Task: estimate the HSE06 with independent particles result for Bi2SiO5 (space group Cmc2_1) (wavelength: 589).
Answer: optical absorption coefficient at 589 nm (HSE06 bands) 0 per μm, electronic dielectric constant ε∞ (HSE06, IPA) 4.27 and Abbe number from the HSE06 band structure 30.3